Simulation summary

* SrZn4Ga3 (P4/mmm): r2SCAN C_abs/V of a small sphere in water (400–700 nm) 15 μm²/μm³, C_abs/V of a small sphere in water (700–1350 nm) 5.6 μm²/μm³